Calculated properties

an isolated pair of neutral Li and Re atoms, lowest electronic state found, relative to the separate atoms
functional: scalar-relativistic r2SCAN
remark: not checked against measurements; lacks spin-orbit coupling, which matters here
V(r = 1.3 Å): 8.167 eV
V(r = 1.4 Å): 5.819 eV
V(r = 1.5 Å): 4.267 eV
V(r = 1.6 Å): 2.872 eV
V(r = 1.8 Å): 0.938 eV
V(r = 2 Å): -0.118 eV

isolated system of one neutral chlorine atom and one neutral cadmium atom, ΔE = E_pair − ΣE_atom, lowest electronic state identified
functional: scalar-relativistic CCSD(T)
remark: not checked against measurements
V(r = 0.3 Å): 5771.3 eV
V(r = 0.35 Å): 3970.5 eV
V(r = 0.4 Å): 2774.9 eV
V(r = 0.5 Å): 1483.2 eV
V(r = 0.6 Å): 869.7 eV
V(r = 0.7 Å): 522.9 eV

an isolated pair of neutral Be and S atoms, lowest electronic state found, relative to the separate atoms
functional: scalar-relativistic MP2
remark: not checked against measurements
V(r = 0.35 Å): 515.9 eV
V(r = 0.4 Å): 369.7 eV
V(r = 0.45 Å): 269.5 eV
V(r = 0.5 Å): 200.1 eV
V(r = 0.6 Å): 117.0 eV
V(r = 0.7 Å): 73.80 eV

isolated system of one neutral strontium atom and one neutral niobium atom, ΔE = E_pair − ΣE_atom, lowest electronic state identified
functional: scalar-relativistic MP2
remark: not checked against measurements; less sure, as one determinant describes the pair poorly
V(r = 2.2 Å): 1.214 eV
V(r = 2.4 Å): 0.226 eV
V(r = 2.6 Å): -0.252 eV

isolated system of one neutral palladium atom and one neutral barium atom, ΔE = E_pair − ΣE_atom, lowest electronic state identified
functional: scalar-relativistic LDA
remark: not checked against measurements
V(r = 0.8 Å): 687.9 eV
V(r = 0.9 Å): 431.0 eV
V(r = 1 Å): 266.5 eV
V(r = 1.1 Å): 164.3 eV
V(r = 1.2 Å): 101.5 eV
V(r = 1.3 Å): 62.60 eV

an isolated pair of neutral He and Ag atoms, lowest electronic state found, relative to the separate atoms
functional: scalar-relativistic CCSD(T)
remark: not checked against measurements
V(r = 2.2 Å): 0.302 eV
V(r = 2.4 Å): 0.182 eV
V(r = 2.6 Å): 0.109 eV
V(r = 2.8 Å): 0.063 eV

isolated system of one neutral magnesium atom and one neutral molybdenum atom, ΔE = E_pair − ΣE_atom, lowest electronic state identified
functional: scalar-relativistic MP2
remark: not checked against measurements
V(r = 1.3 Å): 29.13 eV
V(r = 1.4 Å): 19.91 eV
V(r = 1.5 Å): 14.05 eV
V(r = 1.6 Å): 10.29 eV
V(r = 2 Å): 2.676 eV
V(r = 2.2 Å): 1.038 eV

isolated system of one neutral rhenium atom and one neutral lead atom, ΔE = E_pair − ΣE_atom, lowest electronic state identified
functional: scalar-relativistic ωB97M-V
remark: not checked against measurements; lacks spin-orbit coupling, which matters here
V(r = 1.2 Å): 149.5 eV
V(r = 1.3 Å): 98.85 eV
V(r = 1.4 Å): 65.88 eV
V(r = 1.5 Å): 43.85 eV
V(r = 1.6 Å): 29.13 eV
V(r = 1.8 Å): 11.60 eV